At the r2SCAN on HSE06 geometries level, the point defect C_O in monoclinic ordered Hf₀.₅Zr₀.₅O₂ (Pc) (polar orthorhombic phase, Hf and Zr in alternate (001) planes, charge +1, spin 1/2, on the O site with 2 Hf and 2 Zr at a mean 2.19 Å, about C1 symmetry, nucleus: Zr with 7 O at 2.04 to 2.27 Å, 4.52 Å from the atom with the most spin) (remark: this charge is never the stable one) shows a quadrupole coupling eQVzz/h of ⁹¹Zr of -18.9 MHz and a net spin on the atom (in its Voronoi cell) of 0.006 electrons. According to PBEsol on HSE06 geometries, the (Hᵢ–Va_O) defect complex in baddeleyite (ZrO₂) (charge -2, spin 1/2, on the O site with 4 Zr at a mean 2.21 Å, about C1 symmetry, nucleus: Zr with 1 H at 1.98 Å and 6 O at 2.12 to 2.31 Å, 3.28 Å from the atom with the most spin) (remark: not checked against measurements) has a quadrupole coupling eQVzz/h of ⁹¹Zr of -13.6 MHz.